First-principles data

Within HSE06, CaTi₂SnO₆ in Amm2 is found to have a total magnetic moment per atom of 0.00 μB/atom.
Within r2SCAN, CaCu5-type GdCo₅ is found to have a total magnetic moment per atom of 0.12 μB/atom. Experimentally, GdCo5 (P6/mmm) has a saturation moment per atom of 0.267 μB (CaCu5 type).
Within r²SCAN+rVV10, NaNd(CO3)2 in Pmc21 (remark: 4f moments left out) is found to have a total magnetic moment per atom of 0.00 μB/atom.
Y₆RuO₁₂ in R3̄ was studied in r2SCAN (remark: the magnetic order is undecided), where its total magnetic moment per atom equals 0.11 μB/atom.
Within r²SCAN+U, Li₅Ni₂(PO₄)₃ in P2₁/m (remark: the magnetic order is undecided) is found to have a total magnetic moment per atom of 0.09 μB/atom.
ZrOTe in P4/nmm was studied in HSE06+D3, where its total magnetic moment per atom equals 0.00 μB/atom.
Ta₂NbSe₂S₄ in Cm was studied in optB88-vdW, where its total magnetic moment per atom equals 0.00 μB/atom.
K2Si4O9 in P63/m was studied in r2SCAN, where its total magnetic moment per atom equals 0.00 μB/atom.
SrNi₂Ge₂ in I4/mmm was studied in r2SCAN, where its total magnetic moment per atom equals 0.00 μB/atom.
Within r2SCAN, NdRh3B2 in P6/mmm (remark: 4f moments left out) is found to have a total magnetic moment per atom of 0.00 μB/atom.
Within r2SCAN, YThCo₄B₄ in P4/mmm is found to have a total magnetic moment per atom of 0.00 μB/atom.
La₅Si₃N₉ in Cmce was studied in r2SCAN, where its total magnetic moment per atom equals 0.00 μB/atom.
LaCuSb₂ in P4/nmm was studied in r2SCAN, where its total magnetic moment per atom equals 0.00 μB/atom.
Rb3PtO4 in I4/mmm was studied in r2SCAN, where its total magnetic moment per atom equals 0.00 μB/atom.
Within r²SCAN+rVV10, CaAl₂SnAs₄ in I4̄2m is found to have a total magnetic moment per atom of 0.00 μB/atom.
Within HSE06, Ba₂AgScO₄ in P4/mmm is found to have a total magnetic moment per atom of 0.00 μB/atom.
Within r2SCAN, ordered PbZr₀.₄Ti₀.₆O₃ in Cm is found to have a total magnetic moment per atom of 0.00 μB/atom.
Within r2SCAN, Nd₄SbTe₃ in I4/mmm (remark: 4f moments left out) is found to have a total magnetic moment per atom of 0.00 μB/atom.
LiCd₇ in Fm3̄m was studied in r2SCAN, where its total magnetic moment per atom equals 0.00 μB/atom.
Within r2SCAN, LaPdSn₃ in I4mm is found to have a total magnetic moment per atom of 0.00 μB/atom.
half-Heusler MgCuBi in F4̄3m was studied in r2SCAN, where its total magnetic moment per atom equals 0.00 μB/atom.
CdI2-type palladium ditelluride was studied in vdW-DF3-opt2, where its total magnetic moment per atom equals 0.00 μB/atom.
Within r²SCAN+rVV10, K₄SnSe₄ in Pnma is found to have a total magnetic moment per atom of 0.00 μB/atom.
Ti₃GeO₈ in P2/m was studied in r2SCAN, where its total magnetic moment per atom equals 0.00 μB/atom.